DFT results

Calculations on Co substituting for Ni (site 2 of 2) in Pd5Ni3 (space group P4/mmm) (8.33% Co) with DFT-r2SCAN yield a density of electronic states g(E) within roughly 0.4 eV on either side of the Fermi level of 0.971 states/eV per atom, a spin polarization near EF of -64.55 %, a total spin moment ms of the cell of 18.39 μ_B and a maximum site-projected spin moment of 2.293 μ_B.
With DFT-PBEsol, we obtain for Bi substituting for In in In3Te4 (space group P-43m) (1 in 12) a density of electronic states g(E) within roughly 0.4 eV on either side of the Fermi level of 0.381 states/eV per atom.